O vacancy near the interface of amorphous Al₂O₃ on the (001) surface of bixbyite In₂O₃, distance to interface 1 = 0.1 Å, in a-Al₂O₃, nearest neighbors 2 × Al, 2 × In | HISS (remark: one site in one model; a metastable level in HSE06; a nearby site is lower; a lower state of another sort isn't counted; includes a wider rearrangement of the stack; not converged with the cell's size; a lower structure may be missing; the same calculation in HSE06 missed its lab check) | +2/+1 transition level above the VBM of bixbyite In₂O₃ 3.42 eV